DFT (PBEsol) run on cubic Rh2P (Fm-3m) finished: heat of formation = -0.8 eV atom⁻¹
DFT (r2SCAN) run on Mg10Ga2TiV2O20 (P1), no spin finished: heat of formation = -2.8 eV atom⁻¹
DFT (r2SCAN) run on Heusler Ni2NbSn finished: heat of formation = -0.2 eV atom⁻¹
DFT (r2SCAN) run on triclinic CuGa3O6 (P-1) finished: heat of formation = -1.7 eV atom⁻¹
r2SCAN+rVV10 run on Ag4MnO3S (P1) finished: heat of formation = -0.9 eV atom⁻¹
DFT (r2SCAN) run on tetragonal NbFe2Rh3 (P4/mmm) finished: heat of formation = -0.4 eV atom⁻¹
DFT (r2SCAN) run on tetragonal BaMn2O4 (I41/a) finished: heat of formation = -2.4 eV atom⁻¹
r2SCAN+U run on monoclinic AgMnFeO4 (P2/m) finished: heat of formation = -1.4 eV atom⁻¹
r2SCAN+U run on CuCl2 (I41/a) finished: heat of formation = -0.7 eV atom⁻¹; vs experiment: CuCl2 (C2/m): formation enthalpy = -220.1 kJ/mol (298 K)
revTPSS run on orthorhombic TaNiB (Pnma) finished: heat of formation = -0.7 eV atom⁻¹
DFT (r2SCAN) run on triclinic CaNiAu5As3 (P1) finished: heat of formation = -0.3 eV atom⁻¹
DFT (r2SCAN) run on monoclinic ScZr3Fe3RuSn4 (Pm) finished: heat of formation = -0.4 eV atom⁻¹
DFT (r2SCAN) run on orthorhombic YCo4Al (Cccm) finished: heat of formation = -0.2 eV atom⁻¹
DFT (r2SCAN) run on Ba4Ca3MgSi4 (Pm) finished: heat of formation = -0.5 eV atom⁻¹
rev-vdW-DF2 run on Pb2Sb2Te3 (R-3m) finished: heat of formation = -0.1 eV atom⁻¹
r2SCAN+rVV10 run on monoclinic ordered InTe0.5S2.5 (Cm) finished: heat of formation = -0.4 eV atom⁻¹